With DFT (r2SCAN), we obtain for ZrPtAu (I4mm) a DOS at EF of 0.35 per eV per atom. With DFT (r2SCAN), we obtain for Y2ScGe2 (P4/mbm) a DOS at EF of 0.61 per eV per atom.